Crystal & Symmetry & System & Functional & Remark & Result \\
\hline
tetragonal HfNi2Si2 & I4/mmm & - & HISS & - & min. optical phonon freq. at Γ (imag. as negative) 149.1 1/cm \\
beta-Ge3N4 & P63/m & - & PBEsol & - & min. optical phonon freq. at Γ (imag. as negative) 105.8 1/cm \\
NH4At & Imm2 & - & PBEsol & - & min. optical phonon freq. at Γ (imag. as negative) -83.06 1/cm; ε_∞ (isotropic average) 3.291; orientationally averaged refractive index in the long-wavelength limit 1.814 \\
rhombohedral K3TaSeTe3 & R3m & uniaxially strained by +0.8% along [1-100] & MACE-MPA-0 (machine-learned potential) & - & min. optical phonon freq. at Γ (imag. as negative) 44.15 1/cm \\
trigonal RbK2Br3 & P-3m1 & - & r2SCAN & - & min. optical phonon freq. at Γ (imag. as negative) 53.04 1/cm \\
alpha-Al4SiC4 & - & (0001) in-plane biaxial strain of +1.5%, no out-of-plane cell relaxation & HSE06 & - & min. optical phonon freq. at Γ (imag. as negative) 84.54 1/cm \\
tetragonal AgCu2SbTe4 & I-42m & (110) biaxial strain, ε = +1.5% & MACE-MPA-0 (machine-learned potential) & - & min. optical phonon freq. at Γ (imag. as negative) 40.48 1/cm \\
GdSnS & P4/nmm & - & HSE06 & - & min. optical phonon freq. at Γ (imag. as negative) -39.35 1/cm \\
Bi2VSbO8 & I-4 & at 5 GPa & r2SCAN & - & min. optical phonon freq. at Γ (imag. as negative) 69.25 1/cm; ε_∞ (isotropic average) 5.976; orientationally averaged refractive index in the long-wavelength limit 2.445; signed birefringence (n_ε − n_ω) -0.096 \\
α-titanium & - & uniaxially strained by +1% along [11-20] & HSE06 & - & min. optical phonon freq. at Γ (imag. as negative) 49.31 1/cm \\
monoclinic WO3 & P21/c & - & HSE06 & doubtful & min. optical phonon freq. at Γ (imag. as negative) 33.23 1/cm \\
tetragonal Cd4HgSeTe4 & I-4 & uniaxially strained by +2.4% along [110] & r2SCAN & - & min. optical phonon freq. at Γ (imag. as negative) 31.62 1/cm \\
Cs2SrCaBr6 & Fm-3m & - & PBEsol & - & min. optical phonon freq. at Γ (imag. as negative) -29.73 1/cm \\
Ta3Ir & Pm-3n & on the lattice of Mo3Ir & r2SCAN & - & min. optical phonon freq. at Γ (imag. as negative) 111.7 1/cm \\
hexagonal cobalt monoboride & P63/mmc & with the lattice vectors of PtB & HISS & - & min. optical phonon freq. at Γ (imag. as negative) -556.0 1/cm \\
tetragonal SrCaO2 & P4/mmm & with the lattice vectors of CaCdO2 & PET-OMat-S (machine-learned potential) & - & min. optical phonon freq. at Γ (imag. as negative) 130.2 1/cm \\